First-principles data

## monoclinic P4VW(10-1) surface [Cm], P termination above P and W
r2SCAN results
work function: 5.28 eV

## triclinic tungsten nitride trichloride [P-1]
HSE06 results
calculated layer band gap: 2.91 eV

## h-boron nitride, nearest-neighbor V_{B}–V_{N} pair
r2SCAN results
remark: the host may rearrange around v_B–v_N(+1); v_B can rearrange into a lower defect
binding energy (positive if they attract) (v_B(0) + v_N(+1) → v_B–v_N(+1)): 3.38 eV

## monoclinic As2O8SrZn2 [P21/c], Al_{Zn}, Wyckoff 4e, fractional coordinates (0.08, 0.69, 0.05), defect formation energy minimized over allowed chemical potentials
r²SCAN with HSE06 band edges results
formation energy with Fermi level in mid gap: -0.24 eV

## Sr2Ta2O7 [Cmcm], (110) surface, ending in half a plane of O over Ta, 2 O, Ta, 2 O and Sr, from the bulk band edges
HSE06 results
ionization energy: 6.82 eV

## tetragonal NbPd3Zn2(001) surface [P4/mmm], a half-occupied layer of Zn termination above Pd and Zn and, on the other side, a half-occupied layer of Zn termination above Pd and Nb
r2SCAN results
mean surface energy: 1.72 J/m²
mean tensile surface stress averaged over directions: 0.7 N/m

## monoclinic yttrium oxyfluoride [P21/c], V_{Y}, at the defect's most favorable μ limit
r²SCAN with HSE06 band edges results
formation energy with Fermi level in mid gap: 2.15 eV

## monoclinic CuNbO3 [C2/m], V_{Nb}, Wyck. 4h, x/a = 0, y/b = 0.2, z/c = 0.5
r²SCAN with HSE06 band edges results
unpaired electrons (charge -4): 1
unpaired electrons (charge -5): 0.00